{"compound": "delafossite LaCuO2", "space_group": "R-3m", "system": "(11-20) surface, 7.7 Å film", "method": "r²SCAN", "electron affinity (EA) [eV]": 1.35}
{"compound": "Si-I", "lab value": "longitudinal speed of sound 9101 m/s, transverse speed of sound 5.5 km/s, Debye temperature 647 K (calorimetric, low-temperature limit, T to 0 K)", "method": "PBEsol", "vL (polycrystal) [km/s]": 8.697, "shear sound speed (polycrystalline) [km/s]": 5.140, "elastic Debye temperature θD [K]": 623.3}
{"compound": "TiNbGe4", "space_group": "F222", "system": "Ta substituting for Ti, 25% Ta", "method": "r²SCAN", "length of lattice vector a [Å]": 5.015, "b-axis length [Å]": 8.724, "c-axis lattice parameter [Å]": 8.817, "mean distance between the dopant and its 10 nearest neighbours [Å]": 2.813, "lattice volume change on a per-atom basis [%]": 0.321}
{"compound": "insoluble anhydrite (CaSO4)", "system": "In dopant on a Ca site (In_Ca), 1 out of 8", "method": "LDA", "total spin moment ms of the cell [μ_B]": 0.999, "maximum local spin moment [μ_B]": 0.482}
{"compound": "AgSe", "system": "(110) film, about 10 Å thick", "method": "optB88-vdW", "electronic DOS in a window of about ±0.2 eV centered on the Fermi energy [states/eV per atom]": 0.942}
{"compound": "CoPdNi4Si12", "space_group": "Cmmm", "method": "PET-OMat-S (machine-learned potential)", "compression modulus [GPa]": 150}
{"compound": "ScInAl2O6", "space_group": "R3", "method": "HSE06", "calculated band gap [eV]": 5.16}
{"compound": "Ga6TeSe3S2", "space_group": "Cm", "system": "2D form, 1 monolayer", "method": "PBE+D3(BJ)", "cleavage energy [J m-2]": 0.30}